formula	space group	functional	C$_{abs}$/V of a small sphere in water (400–700 nm) [μm²/μm³]	C$_{abs}$/V of a small sphere in water (700–1350 nm) [μm²/μm³]
Zn2Ga6Sn	P4/mmm	r²SCAN	3.0	0.90
Mg$_3$Fe$_3$O$_8$	R$\bar{3}$m	r²SCAN+U	5.0	5.9
Sc$_4$Rh$_2$Pt$_3$	C2/m	r²SCAN	16	5.9
Nb$_3$P$_2$	Pnma	r²SCAN	13	4.7
ZrRuRhAl	F-43m	r²SCAN	11	3.7
AcPd$_4$Cd	F$\bar{4}$3m	r²SCAN	17	4.8
Sc6PtZn5	Cmmm	r²SCAN	20	7.4
Sr$_2$PdSn$_6$	P$\bar{3}$m1	r²SCAN	14	4.7
Rh$_4$Zn$_2$AlSn	P4/mmm	r²SCAN	16	6.1
V5W4Mo	P4/mmm	r²SCAN	11	4.6
Sc2MnAg	P4/mmm	r²SCAN	25	9.5
Hf$_6$PdSn$_2$	P$\bar{6}$2m	r²SCAN	16	4.8